| Crystal | System | Theory | Remark | Result |
|---|---|---|---|---|
| non-crystalline In–Ga–Zn oxide with [In]:[Ga]:[Zn] = 2:1:1 | O atom (bonded to 1 Ga and 3 Zn; 2.82 Å from the defect) at interstitial H (charge -1; as H on metal; nearest metals Ga at 1.7 Å, Ga at 1.7 Å, Ga at 2.8 Å, Ga at 3.1 Å and Zn at 3.3 Å) | HSE06 on r²SCAN geometries | such values missed their lab check; a learned potential made the glass; usually not the lowest form at this charge; the sign means little, as η is near 1 | quadrupole coupling C_Q of ¹⁷O -2.34 MHz |
| amorphous Ga2O3 | O atom (bonded to 3 Ga; 3.94 Å from the defect) at an O vacancy (charge +2; the missing O was bonded to 3 Ga; nearest metals Ga at 1.8 Å, Ga at 2.2 Å, Ga at 2.4 Å, Ga at 2.4 Å and Ga at 3.2 Å) | r2SCAN meta-GGA | such values missed their lab check; a learned potential made the glass; includes a lasting rearrangement of the glass; the sign means little, as η is near 1 | quadrupole coupling C_Q of ¹⁷O -4.91 MHz; field-gradient asymmetry η 0.93 |
| low-density non-crystalline InGaZnO4 (mass density 5.24 g/cm³) | O atom (bonded to 1 In, 1 Ga and 1 Zn at 1.78 to 2.31 Å), defect-free quenched configuration #4 | r2SCAN meta-GGA | such values missed their lab check; a learned potential made the glass | quadrupole coupling C_Q of ¹⁷O 5.12 MHz; field-gradient asymmetry η 0.70 |
| indium gallium oxide (amorphous, 1 In per 2 Ga) | O atom (bonded to 1 In and 2 Ga; 2.89 Å from the defect) at an O vacancy holding one H (charge -1; as H on metal; the missing O was bonded to 2 In and 2 Ga; nearest metals Ga at 1.9 Å, Ga at 2.4 Å, In at 2.5 Å, In at 2.6 Å and In at 2.7 Å) | LAK on r²SCAN geometries | such values missed their lab check; a learned potential made the glass; metals trap two of the electrons, and in HSE06 such forms are almost never as stable as charge +1 | quadrupole coupling C_Q of ¹⁷O 5.31 MHz |
| non-crystalline In–Ga–Zn oxide with [In]:[Ga]:[Zn] = 2:1:2 | O atom (bonded to 3 In at 2.03 to 2.36 Å), defect-free quenched configuration #4 | HSE06 on r²SCAN geometries | such values missed their lab check; a learned potential made the glass | quadrupole coupling C_Q of ¹⁷O 5.32 MHz |
| non-crystalline In–Ga–Zn oxide with [In]:[Ga]:[Zn] = 2:3:1 | O atom (bonded to 1 In, 1 Ga and 1 Zn; 3.43 Å from the defect) at interstitial H (charge -1; as a hydroxyl; nearest metals Ga at 2.5 Å, Ga at 2.6 Å, Ga at 2.6 Å, In at 2.9 Å and In at 2.9 Å) | HSE06 on r²SCAN geometries | such values missed their lab check; a learned potential made the glass; it may ionize in a larger cell; metals trap two of the electrons, and in HSE06 such forms are almost never as stable as charge +1 | quadrupole coupling C_Q of ¹⁷O 5.06 MHz |
| non-crystalline In–Ga–Zn oxide with [In]:[Ga]:[Zn] = 3:1:2 | O atom (bonded to 1 In and 2 Ga; 3.96 Å from the defect) at an O vacancy holding one H (charge +1; as H on metal; the missing O was bonded to 3 In; nearest metals In at 2.1 Å, In at 2.2 Å, In at 2.6 Å, Zn at 3.3 Å and Zn at 3.5 Å) | LAK on r²SCAN geometries | such values missed their lab check; a learned potential made the glass | quadrupole coupling C_Q of ¹⁷O 5.43 MHz |
| indium gallium oxide (amorphous, 1 In per 5 Ga) | O atom (bonded to 3 Ga; 2.18 Å from the defect) at an O vacancy holding two H (charge 0; as two H on metals; the missing O was bonded to 3 Ga; nearest metals Ga at 2.0 Å, Ga at 2.0 Å, Ga at 2.5 Å, Ga at 3.2 Å and Ga at 3.6 Å) | LAK on r²SCAN geometries | such values missed their lab check; a learned potential made the glass | quadrupole coupling C_Q of ¹⁷O 7.31 MHz |
| non-crystalline In–Ga–Zn oxide with [In]:[Ga]:[Zn] = 4:2:3 | O atom (bonded to 3 In and 1 Ga; 3.94 Å from the defect) at interstitial H (charge -1; as a hydroxyl; nearest metals Ga at 2.4 Å, Zn at 2.6 Å, Zn at 2.8 Å, In at 2.9 Å and Ga at 3.0 Å) | LAK on r²SCAN geometries | such values missed their lab check; a learned potential made the glass; metals trap two of the electrons, and in HSE06 such forms are almost never as stable as charge +1 | quadrupole coupling C_Q of ¹⁷O 1.77 MHz |
| indium gallium oxide (amorphous, 3 In per 1 Ga) | O atom (bonded to 3 In and 1 Ga at 1.98 to 2.18 Å), defect-free quenched configuration #2 | LAK on r²SCAN geometries | such values missed their lab check; a learned potential made the glass | quadrupole coupling C_Q of ¹⁷O 1.30 MHz |
| non-crystalline In–Ga–Zn oxide with [In]:[Ga]:[Zn] = 1:1:2 | O atom (bonded to 1 Ga and 2 Zn at 1.82 to 2.03 Å), defect-free quenched configuration #3 | LAK on r²SCAN geometries | such values missed their lab check; a learned potential made the glass | quadrupole coupling C_Q of ¹⁷O 4.76 MHz |
| non-crystalline In–Ga–Zn oxide with [In]:[Ga]:[Zn] = 1:4:1 | O atom (bonded to 2 In and 1 Ga; 2.97 Å from the defect) at interstitial H (charge +1; as a hydroxyl; nearest metals In at 2.5 Å, In at 2.7 Å, Ga at 3.0 Å, In at 3.2 Å and In at 3.3 Å) | HSE06 on r²SCAN geometries | such values missed their lab check; a learned potential made the glass | quadrupole coupling C_Q of ¹⁷O 4.73 MHz |
| non-crystalline In–Ga–Zn oxide with [In]:[Ga]:[Zn] = 4:1:1 | O atom (bonded to 3 In and 1 Ga; 3.23 Å from the defect) at an O vacancy (charge 0; the missing O was bonded to 3 In and 1 Zn; nearest metals In at 1.9 Å, In at 2.0 Å, In at 2.4 Å, Zn at 2.7 Å and Ga at 3.6 Å) | LAK on r²SCAN geometries | such values missed their lab check; a learned potential made the glass; it may ionize in a larger cell | quadrupole coupling C_Q of ¹⁷O -2.00 MHz |
| non-crystalline In–Ga–Zn oxide with [In]:[Ga]:[Zn] = 1:3:2 | O atom (bonded to 2 Ga and 1 Zn; 3.84 Å from the defect) at an O vacancy holding two H (charge +2; as one H on metal and a hydroxyl; the missing O was bonded to 1 In, 1 Ga and 2 Zn; nearest metals Ga at 1.7 Å, Zn at 2.1 Å, Zn at 2.3 Å, In at 2.8 Å and Ga at 3.5 Å) | r2SCAN meta-GGA | such values missed their lab check; a learned potential made the glass | quadrupole coupling C_Q of ¹⁷O 5.43 MHz; field-gradient asymmetry η 0.46 |
| gallium zinc oxide (amorphous, 2 Ga per 1 Zn) | O atom (bonded to 3 Ga; 3.11 Å from the defect) at interstitial H (charge -1; as a hydroxyl; nearest metals Ga at 2.5 Å, Ga at 2.5 Å, Zn at 2.9 Å, Ga at 3.0 Å and Ga at 3.2 Å) | HSE06 on r²SCAN geometries | such values missed their lab check; a learned potential made the glass; metals trap two of the electrons, and in HSE06 such forms are almost never as stable as charge +1; includes a lasting rearrangement of the glass; the sign means little, as η is near 1 | quadrupole coupling C_Q of ¹⁷O -6.16 MHz |
| non-crystalline In–Ga–Zn oxide with [In]:[Ga]:[Zn] = 3:1:1 | O atom (bonded to 2 In, 1 Ga and 1 Zn; 3.51 Å from the defect) at interstitial H (charge -1; as a hydroxyl; nearest metals Ga at 2.4 Å, Zn at 2.7 Å, Ga at 2.8 Å, Zn at 2.8 Å and Zn at 3.0 Å) | LAK on r²SCAN geometries | such values missed their lab check; a learned potential made the glass; it may ionize in a larger cell; metals trap two of the electrons, and in HSE06 such forms are almost never as stable as charge +1; includes a lasting rearrangement of the glass | quadrupole coupling C_Q of ¹⁷O 1.17 MHz |